G0W0@ωB97X-D3(BJ)//ωB97X-D3(BJ) run on gaseous SiBr2, name: dibromosilylene finished: binding energy of occupied level 7, counted from the highest, with levels of like energy grouped = 16.5 eV
r2SCAN-D4/SMD//B3LYP-D4 with no outer waters run on aqueous conversion of [CeCl2(OH)(H2O)4]⁺ (pentagonal bipyramidal, singlet) to [CeCl2(OH)(H2O)5]⁺ (dodecahedral, singlet), water gained or lost referenced to the liquid (remark: not checked against measurements) finished: standard Gibbs free energy change at 25 °C = 5.3 kJ mol⁻¹
r2SCAN on r2SCAN+rVV10 geometries run on Pt(111) (clean surface), adsorbed product of the step OMe* → H2C=O* + H* (earlier: OMe is adsorbed alone), coverage 0.94 × 10¹⁴ cm⁻² (remark: the program warned about the relaxation's electronic state; the product may have lower forms) finished: work function Φ of the adsorbate/substrate system = 5.44 eV
r2SCAN+rVV10 run on zinc blende AlN doped with 25% Y on the cation sites, zero external stress, random alloy modelled by one Al₃₆Y₁₂N₄₈ SQS (remark: not checked against measurements) finished: energy difference from the wurtzite phase, E − E_wurtzite = -66.1 meV per formula unit
ωB97M-V/SMD//B3LYP-D4 with no outer waters run on the aqueous equilibrium [In(H3SiO4)(H2O)5]²⁺ + H3SiO4⁻ ⇌ [In(H3SiO4)2(H2O)5]⁺, ligand, in any protonation state: silicate (remark: this method missed its lab check; the method's mean absolute error on like measurements is 9.3 log units) finished: decadic logarithm of the complexation constant at 25 °C = 10.8, standard Gibbs energy of reaction (ΔrG°) at 25 °C = -61.8 kJ mol⁻¹
RPBE run on Cu on the Si site at the (111) twin boundary in MnP-type NiSi, A = 1.14 nm² per solute (remark: not checked against measurements; the cut leaves faces that lie above the crystal's plain ones) finished: Rice-Wang change in work of separation per solute atom, solute left in its as-cleaved position (negative if embrittling) = -0.23 eV
r2SCAN with HSE06 band edges run on boron carbide (B₄C) (Cm), Pdᵢ center (remark: a lower state may be missing) finished: maximum stable charge state, q_max = 2 e, lowest thermodynamically stable charge state = -2 e
r2SCAN+rVV10 with HSE06 band edges run on paraguanajuatite (bismuth(III) selenide), Auᵢ center (remark: a lower state may be missing; a further charge may be stable; this method missed its lab check) finished: maximum stable charge state, q_max = 1 e, lowest thermodynamically stable charge state = 0.00 e
harmonic transition-state theory on r2SCAN+rVV10//rev-vdW-DF2 run on reaction Al(C2H5)2(acac)* → Al(C2H5)2* + acac* on Al/Cu-terminated θ-CuAl2(101), acac: acetylacetonate (remark: the same calculation in rev-vdW-DF2 missed its lab check on barriers; the barrier may be far too high, as the path may not begin at the reactant's lowest pose; DFT didn't follow the whole path) finished: log10(kf/s⁻¹) at 200 °C = 5.3, log10(kf/s⁻¹) at 300 °C = 6.9, log10(kf/s⁻¹) at 400 °C = 7.9, base-10 logarithm of the per-site reverse rate constant in s⁻¹ at 300 °C and unit coverages = 6.6, log10 of the probability of reaction per surface impingement from the gas at 300 °C = -1.6
r2SCAN+rVV10 run on rock salt AlN with Li on 8.33% of the cation sites and Ta on 8.33% of the cation sites, stress-free, one quasi-random Al40Li4Ta4N48 cell finished: ECN of N = 5.8, mean bond length of nitrogen atoms = 2.036 angstrom
HSE run on interstitial O near the interface of amorphous Al2O3 on amorphous SiO2, 0.9 Å into the amorphous Al2O3 from interface 2, bonded to 4 Al at charge +2, bonded to 4 Al at charge -2 (remark: one site in one model; a metastable level; the defect moves or rebonds away from this site; a charge may be bound only by the small cell; this method missed its lab check) finished: Fermi level above the amorphous Al₂O₃ VBM at which charge states 0 and -1 have equal formation energy = 1.70 eV, trap level (0/-1) below EC of a-Al₂O₃ = 3.74 eV, Fermi level above the amorphous SiO₂ VBM at which charge states 0 and -1 have equal formation energy = 2.19 eV, trap level (0/-1) below EC of a-SiO₂ = 5.28 eV, Fermi level above the amorphous Al₂O₃ VBM at which charge states -1 and -2 have equal formation energy = 1.15 eV, trap level (-1/-2) below EC of a-Al₂O₃ = 4.29 eV
HSE run on V_Al near the interface of coherently strained Al₀.₂₅Ga₀.₇₅N on GaN(0001), 6.1 Å into the Al₀.₂₅Ga₀.₇₅N from interface 2, the N-face (0001̄) of GaN against Al₀.₂₅Ga₀.₇₅N, site bonded to 4 N (remark: one site in one model; a metastable level; a broken-symmetry spin state; this method missed its lab check) finished: vertical charge transition level above the GaN VBM (charge +1 → 0) = 0.99 eV, lattice relaxation energy following the vertical +1 → 0 transition = 0.36 eV, vertical charge transition level above the GaN VBM (charge 0 → +1) = 0.29 eV, lattice relaxation energy following the vertical 0 → +1 transition = 0.35 eV, configuration coordinate displacement ΔQ for the +1/0 transition = 1.5 amu^½ Å
optB88-vdW//rev-vdW-DF2 run on SiH₃CH₃ adsorbed on Co/Si-terminated CoSi(100) precovered with 0.6 iPr-dad per nm², 1.56 nm² cell, iPr-dad: 1,4-diisopropyl-1,4-diazabutadiene (remark: the same calculation in rev-vdW-DF2 missed its lab check on clean surfaces; an adsorbed state may be short-lived; it may split as it lands) finished: chemisorption or physisorption energy (negative if bound) = -1.21 eV
TASK on r2SCAN geometries run on β-Ga2O3 (C2/m) with Tl on 1.67% of the Ga sites (6.3×10²⁰ cm⁻³), periodic array of neutral dopants, site beside 6 O, at the undoped r2SCAN lattice, site symmetry m, no spin-orbit coupling (remark: not checked against measurements; another form is close in energy, and other methods may prefer it) finished: dopant-induced VB edge shift (host-core reference) = -0.006 eV, Bloch spectral weight of the VB edge = 98 %, fraction of the valence band edge state on thallium = 1.6 %, shift of the conduction band minimum on doping, referenced to the host atomic cores = -0.149 eV, spectral weight retained by the conduction band edge = 92 %, Tl contribution to the conduction band minimum = 11 %
r2SCAN molecular dynamics run on initially clean buckled-dimer Si(100)-p(2×2) with 13.5 F atoms added per nm², one impact of a neutral 25 eV Ne atom, normal incidence, impact parameter 0.72 Å to F (1.0 Å above the top) and 1.81 Å to Si (0.2 Å below the top), slab at 0 K (remark: not checked against measurements; one trajectory, not a mean) finished: E_kin(reflected Ne) = 2.54 eV, reflected Ne energy as a percentage of its incident energy = 10.1 %, outgoing angle of the reflected neon atom with respect to the surface normal = 28 degrees, angular deflection of the scattered neon from its initial direction = 152 degrees
DD-r2SCAN run on monoclinic hafnia (P2₁/c), Va_Hf–Va_O, O site with Hf coordination number 3 and average bond distance 2.08 Å, supercell moment 1 μB for charge +1, 0 μB for charge 0 finished: configuration coordinate displacement ΔQ for the +1/0 transition = 4.69 amu^½ Å, largest atom displacement on changing charge state, +1/0 = 0.41 angstrom
GGA-PBEsol run on Ti-doped m-Hf₀.₅Zr₀.₅O₂ (P21/c), 12.5 cat% Ti, Hf₁₄Zr₁₄Ti₄O₆₄ SQS supercell, one configuration, matched to the polar phase's (111) plane at -2% biaxial strain, own lowest-energy orientation (remark: not checked against measurements; the monoclinic phase is strongly distorted) finished: energy relative to the polar o-phase (Pca2_1) film = -13.1 meV per formula unit
HSE run on zirconium orthosilicate (ZrSiO₄) (I4₁/amd), Bi_Si center, chemical potentials referenced to the elemental phases (remark: not checked against measurements) finished: formation energy for EF in the middle of the band gap = 9.61 eV, lowest-formation-energy charge state at midgap = -1 e, charge-state +1 formation energy (EF at the VB maximum) = 7.37 eV, charge-state 0 formation energy (EF at the VB maximum) = 9.97 eV, charge-state -1 formation energy (EF at the VB maximum) = 12.84 eV
r²SCAN run on zinc-blende gallium(III) arsenide, Mg_Ga–O_As, charge -2, Cs symmetry, atom: the defect's O, with 2 Ga and 1 Mg as neighbours finished: ωE (stiffest axis, all other atoms clamped) = 508 cm⁻¹, second-highest vibrational wavenumber from the single-atom partial Hessian (all other atoms frozen) = 440 cm⁻¹, Einstein wavenumber along the softest principal axis (all other atoms fixed) = 213 cm⁻¹
HSE06-D3(BJ)//r2SCAN+rVV10 with a ωB97M-V cluster correction run on hydroxylated α-cristobalite SiO₂(101) (single silanols, 4.9 OH/nm²), reaction O-WF5* + tBuOH → O-WF4(OtBu)* + HF (co-reactant's ligand exchange; following O-H* + WF6 → O-WF5* + HF; the grafted W is bonded to one O of the surface), A_cell = 1.63 nm² (remark: not checked against measurements) finished: E(pre-reaction complex) − E(surface) − E(gas-phase reactant) = -1.00 eV, reaction energy after byproduct desorption, relative to the separated reactants = -0.53 eV, ΔE_rxn from separated reactants to products still adsorbed on the surface = -0.59 eV, volatile by-product desorption energy = 0.06 eV
PBEsol on HSE06 geometries run on carbon (C) (Fd3̄m), W_C center, charge -1, spin 1/2, about D2d symmetry, nucleus: C with 4 C at 1.53 to 1.55 Å, 4.38 Å from the atom with the most spin, mean of 4 alike finished: carbon-13 contact hyperfine coupling = 4.99 MHz, ¹³C anisotropic hyperfine parameter b (A∥ = a + 2b) = 0.26 MHz, spin-up minus spin-down electron count in the atom's Voronoi cell = 0.001 electrons
r2SCAN with a full core hole run on a-In-Ga-O (cation ratio In:Ga = 2:1), O atom (of a hydroxyl; neighbours In at 2.13 Å (which has 5 O), In at 2.14 Å (6 O); H at 0.977 Å; 0.98 Å from the defect) at interstitial H (charge +1; as a hydroxyl; nearest metals In at 2.6 Å, In at 2.8 Å, In at 2.8 Å, Ga at 3.3 Å and In at 3.6 Å), 1 eV broadening applied, energy calibrant: measured ZnO peak (remark: such values missed their lab check; a learned potential made the glass) finished: photon energy at which the O K-edge absorption cross section first reaches 0.25 Mb = 532.59 eV, O K-edge XAS centroid (528–548 eV) = 539.37 eV, position of the 1st of 5 absorption peaks at the O K edge = 533.6 eV, absorption peak position E_peak at the O K edge (peak 2 of 5) = 536.5 eV, O K-edge XANES peak position (peak 3 of 5) = 537.8 eV, photon energy of the 4th of 5 absorption maxima at the oxygen K edge = 539.2 eV
HISS run on IGZO (InGaZnO₄) (P2/m), Hf_In–Oᵢ, ordered cation arrangement, at the In site with 6 O nearest neighbours, mean distance 2.19 Å, net magnetization 1 μB in charge state +2 and 0 μB in charge state +1 (remark: such values missed their lab check) finished: Eem for electron capture at q = +2 (vertical, if radiative) = 1.36 eV, vertical photoionization energy for hole emission from charge state +2 = 2.69 eV
r²SCAN run on a-In-Zn-O (cation ratio In:Zn = 1:1), In atom (bonded to 6 O; 3.46 Å from the defect) at interstitial H (charge -1; as H on metal; nearest metals In at 1.9 Å, In at 2.0 Å, In at 2.6 Å, In at 3.2 Å and In at 3.5 Å) (remark: such values missed their lab check, which had only other elements; a learned potential made the glass; usually not the lowest form at this charge) finished: QCC C_Q for In-115 = 156 MHz, EFG asymmetry parameter η = 0.52
rev-vdW-DF2//r2SCAN+rVV10 run on (112̄0) face of 4H-SiC, initially bare, after uptake of 11.2 Cl per square nanometre, reaction HCl(g) → Cl(surface) + 1/2 H2(g), 1.07 nm² slab cell (remark: r2SCAN+rVV10 missed its lab check on metals; a rebuilt layer, which a real surface needn't reach) finished: mean energy change of the reaction on going from zero to this coverage = -1.02 eV
LAK on r2SCAN geometries run on amorphous Ga₂O₃, Ga atom (bonded to 5 O at 1.81 to 2.18 Å), quenched structure 8, no defects (remark: such values missed their lab check; a learned potential made the glass) finished: quadrupole interaction constant C_Q of the ⁷¹Ga nucleus = -13.4 MHz
DD-PBE0 on HSE06 geometries run on alpha-Al2O3 (R-3c), Na on Al's site, charge 0, spin 1, about C1 symmetry, nucleus: Al with 6 O at 1.83 to 2.00 Å, 1.86 Å from the atom with the most spin, mean of 2 alike finished: quadrupole coupling constant CQ(²⁷Al) = -2.18 MHz, spin-up minus spin-down electron count in the atom's Voronoi cell = -0.004 electrons
r2SCAN+rVV10//rev-vdW-DF2 run on Al(CH₂CHCH₂)I₂ surface species on a NiAl(100) slab with aluminum termination (remark: the same calculation in rev-vdW-DF2 missed its lab check) finished: chemisorption or physisorption energy (negative if bound) = -3.93 eV, ΔEf [Al(s), CH₄(g), HI(g), H₂(g) reference] = -2.19 eV
r2SCAN+rVV10 run on a-Hf₂Si₂O₅N₂, reaction Hf-N + H2 → Hf-H + H-N of one molecule with one Hf-N bond, one 2.05-Å bond, selected as giving a low product energy, whose attacked Hf carries 3 N and 3 O and whose leaving N carries 1 Si and 2 Hf, set at 116° and 130° to the bond (remark: this method missed its lab check on reaction energies; a learned potential made the glass; other bonds change too; the search is unsure in glasses with a metal; the attacked bond doesn't fully break) finished: overall reaction energy from the free gas molecule and guest-free glass to the product (negative if downhill) = -0.50 eV
ωB97M-V//ωB97X-D3(BJ) run on gas-phase dissociation Mg(EtCp)F → Mg(EtCp) + F (remark: not checked against measurements) finished: bond dissociation energy at 0 K = 6.15 eV
r2SCAN with semicore states run on In-Ga-Zn oxide (amorphous, 2:3:1 metal atomic ratio), Ga atom (bonded to 5 O at 1.82 to 2.23 Å), quenched structure 6, no defects (remark: such values missed their lab check; a learned potential made the glass) finished: quadrupole interaction constant C_Q of the ⁷¹Ga nucleus = 18.1 MHz
GGA-PBEsol run on cobalt cluster (n = 5) on a bare AlN(101̄0) substrate, most favorable adsorption geometry found, cluster unreacted with the surface (remark: the same calculation in r2SCAN+rVV10 missed its lab check) finished: Eb/n relative to isolated adatoms (positive = attractive) = 0.96 eV, reaction energy for cluster(N) → cluster(N−1) + isolated adatom, all adsorbed = 1.74 eV, E/atom above the bulk metal = 1.54 eV, binding energy per atom relative to free atoms (positive = bound) = 4.28 eV, fragmentation energy into adsorbed clusters of 3 and 2 atoms = 1.72 eV